According to PET-MAD-S 1.6 (machine-learned potential), tetragonal AlGa4As5 in I-4m2 has a Hill shear modulus of 40.27 GPa, a Hill Young's modulus E_H of 99.93 GPa, an isotropic Poisson ratio (VRH) of 0.241, an empirically estimated Vickers hardness of 6.081 GPa, a speed of sound (longitudinal, polycrystalline) of 4.883 km/s and a polycrystalline shear wave velocity of 2.853 km/s.
According to PBE, hexagonal MoW4N5 in P-6m2 ((0001) plane strained biaxially by -1%) (remark: doubtful) has a strain-induced change in total energy of 4.079 meV atom⁻¹.
At the PBE+U level, cubic Fe2K2O3 in I213 shows a volume of 21.0 A^3/atom.
According to SevenNet-l3i5 (machine-learned potential), Pd4GeSi3 in R3 has a volume of 14.8 A^3/atom.